Simulation summary

With hybrid DFT (HSE06), we obtain for a V_N–H pair near the Al₂O₃/GaN(0001) heterointerface (depth 4.1 Å in the GaN, Ga-polar (0001) face against Al₂O₃, interface 1) (remark: one site in one model; the passivant doesn't stay bonded at the defect; not checked against measurements) an EB for H relative to H_i 5.1 Å into GaN (EF at GaN VBM, EB > 0 bound) of -0.27 eV and a dissociation energy to interstitial H 5.1 Å inside the GaN, Fermi level at the middle of the GaN band gap of 0.70 eV.